At the rVV10 level, orthorhombic CHN (remark: doubtful: it relaxed to a cell whose proportions differ from the given one's by over 8%) shows an effective mass of electrons of 0.98 m0.

According to AM05, tetragonal thallium magnesium hydride (Tl2MgH4) (space group I4/mmm, no. 139) has a lowest zone-center optical phonon frequency (negative if imaginary) of -71.87 cm^-1.

At the DFT-LDA level, rhombohedral Pt-Ag compound Pt4Ag3 (space group R3, no. 146) shows a DOS near EF (about ±0.2 eV) of 0.742 states/eV per atom.

According to SevenNet-0 (machine-learned potential), trigonal Ni-Cu-Al compound Ni3CuAl6 (space group P3m1, no. 156) (+1.5% shear, axes [1-100] and [0001]) has a total energy per atom referenced to zero strain of 0.336 meV atom⁻¹ and a shear stress component of 0.510 GPa.

At the optB88-vdW level, tetragonal AlGa2P2As (space group I4/mmm, no. 139) shows a DOS near EF (about ±0.2 eV) of 0.491 states/eV per atom.

At the PBEsol+DMFT level, L10 PtNi (space group P4/mmm, no. 123) shows a largest persistent d-electron local moment in the paramagnet of 0.303 Bohr magnetons, a maximum instantaneous local moment of a d shell of 1.062 Bohr magnetons and a quasiparticle mass renormalisation of 1.599.

According to SevenNet-0 (machine-learned potential), orthorhombic Nb-Mo-Co compound Nb6MoCo5 (space group Immm, no. 71) (remark: without LO-TO splitting) has an ω_max(Γ) of 201 cm^-1.

At the DFT (PBEsol) level, cubic lead scandium bismuth oxide (Pb2ScBiO6) (space group Fm-3m, no. 225) (remark: without LO-TO splitting) shows an ω_max(Γ) of 753 cm^-1.

At the PET-OMAD-S (machine-learned potential) level, cubic magnesium gold antimonide (MgAuSb) (space group F-43m, no. 216) (under biaxial strain of +2% in the (001) plane) shows a total energy per atom referenced to zero strain of 3.723 meV atom⁻¹ and a mean in-plane stress (negative in compression) of 1.321 GPa.

According to r2SCAN meta-GGA, monoclinic CdSr2GeN (space group P21/m, no. 11) has a DOS near EF (about ±0.2 eV) of 0.451 states/eV per atom.

At the vdW-DF-cx level, rhombohedral HgKN3O6 (space group R3, no. 146) shows a C33 of 36.29 GPa, a C44 of 15.50 GPa, a Poisson's ratio (Hill) of 0.347, a vL (polycrystal) of 3.362 km/s, a S-wave velocity of the polycrystalline material of 1.629 km/s and a ΘD (elastic) of 224.1 K.

According to AM05, hexagonal yttrium osmium boride (YOs3B2) (space group P6/mmm, no. 191) has a DOS near EF (about ±0.2 eV) of 0.540 states/eV per atom.

According to PBEsol+DMFT, orthorhombic zirconium titanium aluminum arsenide (ZrTi5AlAs2) (space group Amm2, no. 38) has a calculated band gap Eg of 0.00 eV.

According to r2SCAN meta-GGA, half-Heusler ErNiSb (space group F-43m) has a compression modulus of 99 GPa.

At the vdW-DF2 level, C7H3F2As (space group P21/m) (at 4 GPa) shows an effective mass of electrons of 2.33 m0.

According to PET-MAD-S 1.6 (machine-learned potential), Zr6RuRh (space group I4/mmm) (-3.6% biaxial strain in the (001) plane, other dimensions held) has a total energy per atom referenced to zero strain of 41.42 meV atom⁻¹ and a mean in-plane stress (negative in compression) of -9.708 GPa.

According to r2SCAN meta-GGA, InSc3N4 (space group R3m) (+2.4% biaxial strain in the (0001) plane) has a (0001) out-of-plane strain of -1.898 %.

At the GFN1-xTB (tight binding) level, tetragonal NbSi5C6 (space group P-4m2, no. 115) (remark: without LO-TO splitting) shows an ω_max(Γ) of 758 cm^-1.

According to OFR2, orthorhombic Au-In-Sn compound Au2InSn (space group Pmmn, no. 59) (input structure: Pmmn, No. 59) has an E_f of -0.23 eV/atom.

According to r2SCAN meta-GGA, monoclinic calcium manganese sulfide (Ca2MnS3) (space group C2/m, no. 12) (at 6 GPa) has an effective mass of electrons of 0.50 m0.

According to r2SCAN meta-GGA, triclinic C10H6Br2AgI4N2 (space group P-1, no. 2) (constrained to the C10H6Br2CuI4N2 lattice) (remark: doubtful: a missing or small moment may come from starting with too little spin, or none) has a DOS near EF (about ±0.4 eV) of 0.113 states/eV per atom.

At the r2SCAN0 level, tetragonal lanthanum iron oxide (LaFeO3) (space group P4mm, no. 99) shows a calculated band gap Eg of 5.01 eV.

At the WC level, cubic Ta-Zn compound TaZn7 (space group Fm-3m, no. 225) (-1.5% [111] uniaxial strain) shows a DOS near EF (about ±0.2 eV) of 0.289 states/eV per atom.

According to DFT-LDA, CoNi4Ag3 (space group P4mm) (remark: doubtful: it includes the strain energy of another functional's geometry) has an E_f of 0.24 eV/atom.

At the r2SCAN meta-GGA level, cubic Ti-Au compound TiAu3 (space group Pm-3m, no. 221) shows a DOS near EF (about ±0.2 eV) of 0.914 states/eV per atom, an average Fermi velocity of 3.543 10⁵ m/s, an electron spin polarization in an energy window around EF of 44.19 % and a highest spin magnetic moment among all atomic sites of 1.463 Bohr magnetons.

At the HSE06 hybrid DFT level, rhombohedral cesium bismuth telluride (CsBiTe2) (space group R3m, no. 160) shows an atomic volume of 41.1 Å³ per atom.

At the DFT-LDA level, RbMg4PAs2 (space group P4/mmm) shows an E_f of -0.67 eV/atom.

According to DFT (PBEsol), orthorhombic PtSSe (space group I212121, no. 24) has a DOS near EF (about ±0.2 eV) of 0.514 states/eV per atom.

According to r2SCAN meta-GGA, trigonal Ti3Si3CN5 (space group P3m1, no. 156) has a calculated density of 4.215 g/cm^3, a mean distance to the closest neighbouring atom of 1.962 Å, a lattice parameter a of 2.903 Å, a c of 16.73 Å and a mean bond length between the Si site and its 6 nearest neighbours of 2.146 Å.

At the DFT (PBEsol) level, pyrite-type GeN2 (-2% [111] uniaxial strain) (remark: doubtful) shows an effective mass of electrons of 0.52 m0.

According to DFT (PBEsol), hexagonal hafnium zirconium palladium antimonide (Hf3Zr3PdSb2) (space group P-62m, no. 189) (under biaxial strain of +3% in the (0001) plane) has a calculated band gap Eg of 0.00 eV.

At the r2SCAN meta-GGA level, orthorhombic Cd3Mg2S3Se2 (space group Imm2, no. 44) (+0.5% [001] uniaxial strain) (remark: doubtful) shows a hole effective mass (harmonic mean over directions) of 0.539 m0.